Calculations on SiF* dissociation to F* and Si* on the Rh(100) surface with harmonic transition-state theory on rev-vdW-DF2 (remark: this method missed its lab check on barriers) yield a log10 of the forward rate constant in s⁻¹ (200 °C) of -9.2, a log10 of the forward rate constant in s⁻¹ (300 °C) of -5.3, a log10 of the forward rate constant in s⁻¹ (400 °C) of -2.6 and a log10 of the backward rate constant in s⁻¹ (300 °C, per site at unit coverages) of 7.1. With harmonic transition-state theory on RPBE//rev-vdW-DF2, we obtain for the reaction SiH3CH3* → CH3* + SiH3* on the Ni/Si termination of NiSi(111) precovered by Cl at 6.9 per nm² (slab cell with a surface area of 1.16 nm²) (remark: the barrier may be too high, as the path starts above the reactants' lowest state; the saddle has no imaginary mode on a rigid slab; the layer rearranges into a higher form than its reference, and a lower one may exist; the reactant is unbound in this method, so this means little) a log10 of the forward rate constant in s⁻¹ (200 °C) of -14.4, a log10 of the forward rate constant in s⁻¹ (300 °C) of -9.9 and a log10 of the forward rate constant in s⁻¹ (400 °C) of -6.8.